Q: What does PBEsol on r²SCAN+rVV10 geometries give for Zr-substituted perovskite CaTiO3 (6 Zr on Ti sites per 8 formula units) (one quasi-random cell, stress-free, space group P21, pseudocubic axes a ≤ b ≤ c) (remark: not checked against measurements)?
A: The mean Born effective charge of Ti along a is 6.00 e, the mean Born effective charge of Ti along b is 5.84 e, the mean Born effective charge of Ti along c is 5.40 e, the mean Born effective charge of O along a is -2.82 e, the mean Born effective charge of O along b is -2.80 e and the mean Born effective charge of O along c is -2.68 e.

Q: What does PBEsol on r²SCAN+rVV10 geometries give for zirconium-alloyed rutile TiO2 containing 1 Zr in place of Ti per 8 formula units ((110) film at -2% biaxial strain, space group Imm2, the ideal rutile cell's axes a ≤ b) (remark: not checked against measurements; for one orientation of the dopants)?
A: The mean Born effective charge of Ti along a is 6.08 e, the mean Born effective charge of Ti along b is 6.08 e, the mean Born effective charge of Ti along c is 7.40 e, the mean Born effective charge of Zr along a is 5.90 e, the mean Born effective charge of Zr along b is 5.90 e and the mean Born effective charge of Zr along c is 7.07 e.

Task: estimate the PBEsol on r²SCAN+rVV10 geometries result for the anatase phase of TiO2 ((001) film at +2% biaxial strain, space group I41/amd, the ideal anatase cell's axes a ≤ b) (remark: not checked against measurements).
Answer: mean Born effective charge of Ti along a 6.49 e, mean Born effective charge of Ti along b 6.49 e, mean Born effective charge of Ti along c 5.88 e, mean Born effective charge of O along a -3.24 e, mean Born effective charge of O along b -3.24 e and mean Born effective charge of O along c -2.94 e

Task: estimate the PBEsol on r²SCAN+rVV10 geometries result for rutile TiO2 with 1 Si for Ti in 8 formula units ((110) film at +2% biaxial strain, space group C2, the ideal rutile cell's axes a ≤ b) (remark: not checked against measurements; for one orientation of the dopants).
Answer: mean Born effective charge of Ti along a 5.86 e, mean Born effective charge of Ti along b 5.86 e, mean Born effective charge of Ti along c 7.23 e, mean Born effective charge of Si along a 4.54 e, mean Born effective charge of Si along b 4.54 e and mean Born effective charge of Si along c 5.37 e

Task: estimate the PBEsol on r²SCAN+rVV10 geometries result for rutile TiO2 with 4 Si for Ti in 8 formula units (one quasi-random cell, stress-free, space group Cm, the ideal rutile cell's axes a ≤ b) (remark: not checked against measurements).
Answer: mean Born effective charge of Ti along a 5.23 e, mean Born effective charge of Ti along b 5.23 e, mean Born effective charge of Ti along c 6.58 e, mean Born effective charge of Si along a 4.40 e, mean Born effective charge of Si along b 4.40 e and mean Born effective charge of Si along c 4.65 e

Q: What does PBEsol on r²SCAN+rVV10 geometries give for Zr-substituted perovskite SrTiO3 (1 Zr on Ti sites per 4 formula units) ((001) film clamped to the lattice of SrVO3, space group P4, pseudocubic axes a ≤ b) (remark: not checked against measurements; for one orientation of the dopants)?
A: The mean Born effective charge of Ti along a is 6.97 e, the mean Born effective charge of Ti along b is 6.97 e, the mean Born effective charge of Ti along c is 5.49 e, the mean Born effective charge of O along a is -3.11 e, the mean Born effective charge of O along b is -3.11 e and the mean Born effective charge of O along c is -2.77 e.

Task: estimate the PBEsol on r²SCAN+rVV10 geometries result for rutile-phase TiO2 containing 1 Sr in place of Ti and 2 F in place of O per 8 formula units (lowest arrangement found, stress-free, space group Imm2, the ideal rutile cell's axes a ≤ b) (remark: not checked against measurements).
Answer: mean Born effective charge of Ti along a 5.35 e, mean Born effective charge of Ti along b 5.35 e, mean Born effective charge of Ti along c 6.00 e, mean Born effective charge of Sr along a 2.62 e, mean Born effective charge of Sr along b 2.62 e and mean Born effective charge of Sr along c 2.77 e

Task: estimate the PBEsol on r²SCAN+rVV10 geometries result for silicon-alloyed rutile TiO2 containing 1 Si in place of Ti per 8 formula units ((110) film clamped to the lattice of RuO2, space group P1, the ideal rutile cell's axes a ≤ b) (remark: not checked against measurements; for one orientation of the dopants).
Answer: mean Born effective charge of Ti along a 6.02 e, mean Born effective charge of Ti along b 6.04 e, mean Born effective charge of Ti along c 6.79 e, mean Born effective charge of Si along a 4.90 e, mean Born effective charge of Si along b 4.85 e and mean Born effective charge of Si along c 5.32 e

Q: What does PBEsol on r²SCAN+rVV10 geometries give for rutile TiO2 with 1 Sn for Ti in 8 formula units ((101) film clamped to the lattice of IrO2, space group P-1, the ideal rutile cell's axes) (remark: not checked against measurements; for one orientation of the dopants)?
A: The mean Born effective charge of Ti along a is 6.39 e, the mean Born effective charge of Ti along b is 6.08 e, the mean Born effective charge of Ti along c is 7.39 e, the mean Born effective charge of Sn along a is 4.82 e, the mean Born effective charge of Sn along b is 4.69 e and the mean Born effective charge of Sn along c is 5.24 e.